[PBEsol] Li2RbF3 in I4/mmm: elastic tensor component C33 = 86.74 GPa, elastic tensor component C44 = 18.69 GPa, Poisson's ratio (Hill) = 0.341
[SevenNet-0 (machine-learned potential)] hexagonal MnCoGe in P63/mmc, +1.5% uniaxial strain along [11-20]: strain energy Es = 1.572 meV atom⁻¹, uniaxial stress σ (positive in tension) = 2.724 GPa
[PBEsol] VZrAs in I4/mmm: bulk modulus K = 168 GPa
[r2SCAN] Al5N2P2Sb in R3m, +0.75% axial strain in the [11-20] direction: strain energy Es = 0.113 meV atom⁻¹, uniaxial stress σ (positive in tension) = 0.335 GPa
[SevenNet-l3i5 (machine-learned potential)] Pt2RuV in P4/mmm: V/N = 14.5 Å³/atom
[HSE06] SnPb2Se2Te in P3m1 (remark: without LO-TO splitting): maximum zone-center phonon frequency (no LO-TO splitting) = 150 1/cm
[HISS] NiLaY2 in P4mm: calculated band gap = 0.00 eV
[HSE06] CuLu2La in P4mm (remark: without LO-TO splitting): maximum zone-center phonon frequency (no LO-TO splitting) = 126 1/cm
[vdW-DF3-opt1] ZrHf3N in Pm-3m: Poisson's ratio (Hill) = 0.275, polycrystalline P-wave velocity = 4.712 km s⁻¹, vt (polycrystal) = 2.626 km s⁻¹, Debye characteristic temperature from elastic data = 333.2 K
[r2SCAN] VTiAs in P4/nmm: electrical resistivity at 300 K = 39.7 uOhm cm
[HSE06] In4HgSb4S in R3m, +2% axial strain in the [1-100] direction: V/N = 33.8 Å³/atom
[HISS] NiIrMo2 in Pmm2: lowest ω_opt(Γ) (< 0 if imaginary) = 81.17 1/cm
[HSE06] Cd2Hg2Se3Te in P3m1: calculated lowest direct bandgap = 0.285 eV
[LDA] TlRb2NaF6 in R-3, biaxially strained by -0.75% in the (0001) plane: strain energy Es = 0.381 meV atom⁻¹, avg. in-plane stress (+ = tension) = -0.512 GPa
[r²SCAN+rVV10] AlNiCo2 in P4/mmm: D(E) averaged from about 0.2 eV below to about 0.2 eV above EF = 0.646 states/eV per atom, avg. Fermi velocity vF = 2.572 10⁵ m/s, degree of spin polarisation around EF = -63.84 %, largest single-site spin moment (m_max) = 1.658 Bohr magnetons
[r²SCAN+D3(BJ)-ATM] α-PbO2-type tin(IV) oxide, sheared by +5.4% between the [010] and [100] axes (remark: without LO-TO splitting): maximum zone-center phonon frequency (no LO-TO splitting) = 760 1/cm [experimental value: unstrained SnO2 (rutile, P42/mnm): highest zone-centre phonon = 782 cm⁻¹ (single crystal, B2g)]
[PBEsol] Hf2GaC in P63/mmc: D(E) averaged from about 0.2 eV below to about 0.2 eV above EF = 0.289 states/eV per atom, G_VRH = 108.7 GPa, Young's modulus (Voigt–Reuss–Hill average) = 262.5 GPa, elastic tensor component C11 = 311.3 GPa, elastic tensor component C12 = 77.11 GPa, elastic tensor component C13 = 76.32 GPa
[PBEsol] Al3GaAs4 in P-43m, biaxially strained by -3% in the (001) plane: strain energy Es = 15.00 meV atom⁻¹, avg. in-plane stress (+ = tension) = -3.600 GPa
[PBEsol] WMo3N2 in Pmm2: D(E) averaged from about 0.4 eV below to about 0.4 eV above EF = 0.412 states/eV per atom, maximum phonon frequency at Γ (simulation cell) = 594.3 1/cm, ΔE_mix vs. Pmmn Mo2N and Pmmn W2N = -11.27 meV atom⁻¹
[HSE06] Al3Ca4LiN6 in Im-3m (remark: without LO-TO splitting): maximum zone-center phonon frequency (no LO-TO splitting) = 1145 1/cm
[PBEsol] Tl2AgRbBrCl3 in Pm: V/N = 31.6 Å³/atom
[SevenNet-0 (machine-learned potential)] Sn2Ge2STe3 in R3m: ΔEf = -0.23 eV per atom
[HSE06] ZnNiPtHf in F-43m: lowest ω_opt(Γ) (< 0 if imaginary) = 101.0 1/cm
[PBEsol] AlInCuLiTe4 in I-4, +2% axial strain in the [110] direction (remark: doubtful): average high-frequency dielectric constant = 9.107, directionally averaged long-wavelength refractive index = 3.018